When a (100) film of Ir8Rh (about 8 Å thick ({110} on the underlying cubic axes)) is calculated with PBEsol, the lattice constant a is 3.826 angstrom, the cell length b is 8.111 angstrom, the avg. NN distance rNN is 2.593 angstrom and the thickness d from the bottommost to the topmost atom is 6.505 angstrom. We ran r²SCAN on P substituting for B in AlB2-type TaB2 in P6/mmm (1 in 16) and found that its lattice constant a is 3.122 angstrom, its c lattice constant is 3.366 angstrom, its average distance from the impurity site to the 3 nearest atoms is 1.911 angstrom and its volume change per atom is 3.898 %.